HSE06 gives the (110) surface of AuAg<sub>8</sub> in I4/mmm, tetragonal (18.2 Å thick) a computed electronic band gap of 0.0 eV.
GW (G₀W₀@r²SCAN) gives an aluminum substitutional on tin (Al<sub>Sn</sub>) in LiSnBr<sub>3</sub> in R3c, rhombohedral (1 of 8 replaced) a computed largest energy gap near the Fermi level of 3.033 eV and a computed energy of the lowest unoccupied state relative to the highest occupied state of 3.033 eV.
LDA predicts that a neutral Sb vacancy (site 3 of 4) in In4AlPSb4 in R3m (30-atom cell) has a near-Fermi-level density of states (DOS, window half-width ≈ 0.4 eV) of 0.158 states/eV per atom.
r²SCAN gives the (11-20) surface of Ba<sub>2</sub>PdGe in R3m, rhombohedral (6.7 Å thick) an E<sub>surf</sub> of 0.6 J m-2.
r²SCAN gives Ru<sub>2</sub>RhPt in P4mm, tetragonal a near-Fermi-level density of states (DOS, window half-width ≈ 0.2 eV) of 1.067 states/eV per atom and a mean carrier speed at the Fermi energy of 4.986 10⁵ m/s.
r²SCAN gives the (110) surface of Ti<sub>5</sub>Se<sub>4</sub> in I4/m, tetragonal (6.8 Å thick) a workfunction of 3.6 eV.
GGA-PBEsol gives InAl<sub>3</sub>P<sub>3</sub>As in Pm, monoclinic a cell volume per atom of 22 Å^3/atom.
PET-OMat-S (machine-learned potential) predicts that Nb5W3 in P4/mmm has a cell volume per atom of 17 Å^3/atom.